Relaxed structures from a DFT study of these cases:
- tetrakis(ethylmethylamido)hafnium adsorbed on α-cristobalite SiO2(101) with 4.9 Cl per nm²
- the reaction Cl* + Hf(NEtMe)4 → NEtMe* + HfCl(NEtMe)3 (Hf(NEtMe)4 = tetrakis(ethylmethylamido)hafnium) on α-cristobalite SiO2(101) with 4.9 Cl per nm²

They can include metastable forms and reference structures, such as a clean host or a free molecule. Learned potentials proposed many of the starting structures, and made any amorphous part.

A slab (C3Cl7H16NO56Si32), relaxed in r2SCAN+rVV10 with the first 40 atoms held:
115
Lattice="12.8567 0 0 -2.0524 12.6918 0 0 0 32.5" pbc="T T F"
H 7.08 2.814 6
H 3.353 5.987 6
H -0.375 9.16 6
H 8.755 12.333 6
H 1.73 0.184 6.474
H 10.859 3.357 6.474
H 7.132 6.53 6.474
H 3.405 9.703 6.474
O 5.86 1.102 7.332
O 2.133 4.275 7.332
O 11.262 7.448 7.332
O 7.535 10.621 7.332
Si 6.589 2.542 7.355
Si 2.862 5.715 7.355
Si -0.866 8.888 7.355
Si 8.264 12.061 7.355
Si 2.254 0.294 7.843
O 9.266 0.518 7.774
Si 11.383 3.467 7.843
O 5.539 3.691 7.774
Si 7.656 6.64 7.843
O 1.812 6.864 7.774
Si 3.929 9.813 7.843
O 10.942 10.037 7.774
O 0 2.816 7.898
O 9.129 5.989 7.898
O 5.402 9.162 7.898
O 1.675 12.335 7.898
Si 5.232 0.017 8.345
O 2.383 1.84 8.29
Si 1.505 3.19 8.345
O 11.512 5.013 8.29
Si 10.634 6.363 8.345
O 7.785 8.186 8.29
Si 6.907 9.536 8.345
O 4.058 11.358 8.29
O 7.806 2.577 8.414
O 4.078 5.75 8.414
O 0.351 8.923 8.414
O 9.48 12.096 8.414
Si 9.104 1.718 8.842
Si 5.376 4.891 8.844
Si 1.649 8.064 8.842
Si 10.778 11.238 8.842
O 10.407 2.676 8.865
O 6.679 5.847 8.866
O 2.952 9.021 8.866
O -0.776 12.194 8.866
O 5.26 0.645 9.835
O 1.537 3.828 9.829
O 10.68 6.99 9.834
O 6.923 10.172 9.836
O 8.909 1.106 10.317
O 5.188 4.284 10.328
O 1.455 7.452 10.322
O 10.585 10.63 10.323
Si 4.824 0.388 11.368
O 0.394 2.098 11.408
Si 1.081 3.555 11.35
O 9.504 5.261 11.388
Si 10.212 6.708 11.351
O 5.776 8.452 11.41
Si 6.475 9.909 11.366
O 2.059 11.633 11.442
O 11.096 0.612 11.722
O 3.628 6.951 11.749
O -0.089 10.133 11.731
Si 9.605 1.239 11.77
O 3.759 1.519 11.821
O 7.356 3.781 11.766
Si 5.879 4.432 11.783
O 0.019 4.678 11.809
Si 2.148 7.598 11.774
O 9.156 7.84 11.8
Si -1.571 10.772 11.772
O 5.441 11.019 11.888
O 9.749 2.796 12.188
O 6.02 5.985 12.199
O 2.293 9.149 12.193
O -1.435 12.321 12.205
O 6.095 0.488 12.347
Si 12.562 0.951 12.303
O 2.359 3.658 12.33
Si 8.841 4.116 12.304
Si 5.103 7.303 12.307
O 7.772 9.968 12.334
Si 1.381 10.468 12.314
O 11.473 6.792 12.358
O 8.704 0.453 12.83
Si 3.609 2.77 12.83
Si -0.116 5.918 12.838
O 1.219 6.82 12.835
Si 9.028 9.084 12.82
O 10.369 9.975 12.831
O 4.952 3.658 12.85
Si 5.272 12.279 12.911
Cl 12.428 1.548 14.233
Cl 8.753 4.723 14.235
Cl 4.976 7.888 14.243
Cl 1.219 11.011 14.259
H 6.572 10.489 14.55
N 4.954 11.836 14.504
Cl 3.247 2.153 14.721
Cl -0.401 5.264 14.724
Cl 8.725 8.431 14.708
H 5.253 0.225 14.831
H 7.038 1.938 14.93
C 5.987 11.108 15.23
C 4.124 12.688 15.36
C 6.845 1.296 15.794
H 6.684 11.773 15.753
H 5.528 10.441 15.965
H 3.84 12.094 16.235
H 7.795 1.117 16.3
H 6.198 1.849 16.478

A slab (C12Cl8H40HfN4O56Si32), relaxed in r2SCAN+rVV10 with the first 40 atoms held:
153
Lattice="12.8567 0 0 -2.0524 12.6918 0 0 0 32.5" pbc="T T F"
H 7.08 2.814 6
H 3.353 5.987 6
H -0.375 9.16 6
H 8.755 12.333 6
H 1.73 0.184 6.474
H 10.859 3.357 6.474
H 7.132 6.53 6.474
H 3.405 9.703 6.474
O 5.86 1.102 7.332
O 2.133 4.275 7.332
O 11.262 7.448 7.332
O 7.535 10.621 7.332
Si 6.589 2.542 7.355
Si 2.862 5.715 7.355
Si -0.866 8.888 7.355
Si 8.264 12.061 7.355
Si 2.254 0.295 7.843
O 9.267 0.518 7.774
Si 11.383 3.467 7.843
O 5.539 3.691 7.774
Si 7.656 6.64 7.843
O 1.812 6.864 7.774
Si 3.929 9.813 7.843
O 10.941 10.037 7.774
O 0 2.816 7.898
O 9.129 5.989 7.898
O 5.402 9.162 7.898
O 1.675 12.335 7.898
Si 5.232 0.017 8.345
O 2.383 1.84 8.29
Si 1.505 3.19 8.345
O 11.512 5.013 8.29
Si 10.634 6.363 8.345
O 7.785 8.186 8.29
Si 6.907 9.536 8.345
O 4.058 11.358 8.29
O 7.806 2.577 8.414
O 4.078 5.75 8.414
O 0.351 8.923 8.414
O 9.481 12.096 8.414
Si 9.103 1.719 8.842
Si 5.376 4.892 8.843
Si 1.65 8.065 8.845
Si 10.778 11.238 8.842
O 10.407 2.674 8.866
O 6.68 5.846 8.865
O 2.952 9.021 8.865
O -0.775 12.193 8.865
O 5.261 0.648 9.834
O 1.546 3.81 9.836
O 10.659 6.988 9.835
O 6.944 10.177 9.831
O 8.901 1.115 10.322
O 5.175 4.291 10.326
O 1.46 7.465 10.329
O 10.579 10.632 10.323
Si 4.759 0.4 11.347
Si 1.036 3.577 11.347
Si 10.161 6.744 11.349
O 5.699 8.472 11.339
Si 6.433 9.911 11.338
O 0.292 2.147 11.412
O 9.43 5.307 11.412
O 1.963 11.66 11.388
O 0.004 4.754 11.734
O 11.036 0.618 11.797
Si 9.562 1.277 11.788
O 3.726 1.565 11.774
O 7.307 3.794 11.804
Si 5.835 4.458 11.792
O 3.582 6.972 11.835
Si 2.109 7.634 11.801
O 9.121 7.905 11.766
O -0.149 10.138 11.811
Si -1.621 10.802 11.789
O 5.39 11.061 11.777
O 9.709 2.834 12.191
O 5.988 6.016 12.187
O 2.258 9.193 12.195
O -1.467 12.361 12.181
Si 12.519 0.981 12.325
Si 8.792 4.15 12.331
Si 5.081 7.341 12.307
Si 1.338 10.508 12.323
O 6.009 0.457 12.367
O 2.28 3.643 12.375
O 11.413 6.825 12.363
O 7.671 9.966 12.374
O 8.609 0.514 12.837
Si 3.563 2.778 12.832
O 4.88 3.707 12.848
Si -0.167 5.947 12.814
Si 8.963 9.114 12.828
O 10.274 10.053 12.841
Si 5.237 12.282 12.83
O 1.145 6.882 12.85
Cl 5.09 8.012 14.211
Cl 1.281 11.122 14.248
Cl 12.444 1.554 14.264
Cl 8.719 4.731 14.266
Cl 3.286 2.074 14.702
Cl -0.467 5.194 14.655
Cl 8.716 8.409 14.701
Cl 4.962 11.606 14.708
H 2.81 6.127 14.979
H 4.693 4.724 15.726
H 2.334 8.357 15.737
H -1.489 9.857 15.806
H 2.185 4.764 15.886
C 2.762 5.688 15.99
H -0.982 7.529 16.32
C 4.171 5.339 16.464
H 4.772 6.235 16.631
H 11.139 3.299 16.688
H 0.014 9.814 16.74
H 0.761 2.863 16.775
C 2.501 7.967 16.754
C -1.06 9.623 16.783
H 10.269 5.634 16.854
N 2.053 6.593 16.88
H 3.57 8.092 16.979
C 11.522 8.164 17.145
H 10.431 8.011 17.198
H 4.129 4.784 17.405
H 1.952 8.613 17.446
H -1.501 10.307 17.509
C 11.209 3.853 17.64
H 9.147 4.479 17.583
C 10.138 4.926 17.675
C 0.691 3.342 17.764
N -0.316 4.388 17.802
H 1.69 3.744 17.994
Hf 0.598 6.155 18.252
H 11.009 3.107 18.43
N -0.712 7.706 18.378
H 0.492 2.553 18.506
H 10.179 5.49 18.61
H 3.143 7.15 19.41
H 10.564 8.33 19.635
C -1.196 8.395 19.556
H -0.933 9.461 19.565
N 1.48 6.049 20.093
C 2.774 6.67 20.32
H -0.348 3.964 20.431
H -0.764 7.948 20.453
H 3.53 5.935 20.633
H 11.741 5.505 20.827
H 2.72 7.436 21.108
C -0.369 4.777 21.158
C 0.998 5.422 21.308
H 1.72 4.665 21.657
H -0.703 4.373 22.115
H 0.952 6.178 22.111
